formula, symmetry, system, method, remark, electron effective mass m* [mₑ]
orthorhombic BaSrZr2O6, No. 38, -, r2SCAN, -, 0.52
Sb2Se2Te, -, "sheet, +1.6% biaxial strain in its plane", GLLB-SC, -, 0.13
tetragonal Pb2HfSnO6, No. 123, -, r2SCAN+rVV10, -, 0.29
monoclinic MgCd4ZnTe6, No. 8, (001)-plane biaxial strain: -0.5%, PBE, -, 0.08
monoclinic Mg3Zn3S4Se2, No. 8, -, WC, doubtful: it relaxed to a cell whose proportions differ from the given one's by over 8%, 0.29
rhombohedral Pb5S2Se3, No. 166, under uniaxial strain of +1.5% in the [11-20] direction, PBE, doubtful, 0.14
alpha-germanium(II) selenide, No. 62, under uniaxial strain of -1.5% in the [001] direction, rSCAN, -, 0.25
tetragonal Ca2TiSnO6, No. 123, -, PBEsol, -, 0.63